Computed values

When Mo3Pb in Pm-3n, #223 is calculated with DFT (r2SCAN) (remark: without LO-TO splitting), the highest-frequency Γ mode without LO–TO splitting is 213 cm⁻¹. When BaMg2Pb3S6 in C2/m, #12 is calculated with RS-DDH, the calculated bandgap is 1.84 eV. We ran DFT-PBEsol on MgCdAg2Sc2Te6 in P1, #1 and found that its ΔHf is -0.58 eV per atom. When HgGaAlTeS2Se in P1 is calculated with SevenNet-l3i5+D3(BJ) (machine-learned potential), the ΔHf is -0.60 eV per atom. We ran DFT-PBEsol on Zn6SeSTe4 in I222 (-2.4% biaxial strain in the (010) plane, other dimensions held) and found that its calculated minimum vertical band gap is 0.490 eV. When Pd3Cd2 in I4/mmm is calculated with DFT (r2SCAN), the electronic density of states near the Fermi level (within about 0.2 eV) is 0.281 states/eV per atom. We ran DFT-PBEsol on ScNiZn4 in P-6m2, #187 (in the unit cell of YNiZn4) and found that its ρ0 × λ (∥ c) is 10.09 10⁻¹⁶ Ω m². When cassiterite (stannic oxide) (+1.2% [001]/[110] shear strain) is calculated with PET-MAD-S 1.6+D3(BJ) (machine-learned potential) (remark: without LO-TO splitting), the highest-frequency Γ mode without LO–TO splitting is 768 cm⁻¹. As measured, unstrained SnO2 (rutile, P42/mnm) has a highest zone-centre phonon of 776 cm⁻¹ (single crystal, B2g, Raman). We ran DFT (r2SCAN) on Sc3In3Ga2N8 in P2/m, #10 ((010) in-plane biaxial strain of -2.4%) and found that its longest Sc–neighbour distance in the first coordination sphere is 2.262 Å and its perpendicular strain ε⊥ along the (010) normal is 1.562 %. When TiWRhAl3 in Amm2 is calculated with DFT (r2SCAN), the crystallographic density Dx is 7.757 g cm⁻³, the average nearest-neighbor distance is 2.621 Å, the unit-cell edge length a is 4.206 Å, the lattice parameter b is 3.448 Å, the c is 12.27 Å and the avg. NN distance at the Rh site (12 neighbors) is 2.763 Å. When AgLu2AsSe2 in I-4m2, #119 is calculated with DFT (LDA) (remark: doubtful: it includes the strain energy of another functional's geometry), the ΔHf is -0.88 eV per atom. When In4AlP4Bi in Imm2, #44 is calculated with DFT-PBEsol, the electronic density of states near the Fermi level (within about 0.2 eV) is 0.066 states/eV per atom, the arithmetic mean of the Voigt and Reuss shear moduli is 23.12 GPa, the Hill Young's modulus EH is 61.63 GPa, the Poisson's ratio (Hill) is 0.333, the longitudinal sound velocity vl (polycrystalline) is 4.230 km s⁻¹ and the transverse sound velocity vt of the polycrystalline aggregate is 2.118 km s⁻¹.